1. Y4Rh3Zn in P4/mmm: r²SCAN ħω_p (intraband, unscreened) 4.90 eV, first (lowest) plasmon energy 11.36 eV, plasmonic figure of merit −ε′/ε″ at 633 nm 0.30, solar energy absorption of an opaque layer 40 %, luminous transmittance T_lum for a 10 nm thin film 43 %, bandwidth of hyperbolic dispersion 0.00 eV